Within DFT-LDA, ZnO (wurtzite), Na content 4.17% and B content 4.17% of cation sites (zero stress, one Zn₄₄Na₂B₂O₄₈ special quasirandom structure (SQS), single-domain) (remark: the same calculation in r2SCAN+rVV10 missed its lab check) is found to have a piezoelectric modulus d33 of 10.8 pm/V, a piezoelectric modulus d31 of -5.5 pm/V, a piezoelectric modulus d15 of -13.3 pm/V and a substrate-clamped piezoelectric response d33,f along c of 5.27 pm/V.
Within r²SCAN+rVV10, w-Ga₀.₇₅Sc₀.₂₅N:B with B at 16.7% of cation sites (zero stress, one Ga₂₈Sc₁₂B₈N₄₈ special quasirandom structure (SQS), single-domain) (remark: this method missed its lab check) is found to have a piezoelectric modulus d33 of 9.2 pm/V, a piezoelectric modulus d31 of -3.9 pm/V, a piezoelectric modulus d15 of -2.5 pm/V and a substrate-clamped piezoelectric response d33,f along c of 5.52 pm/V.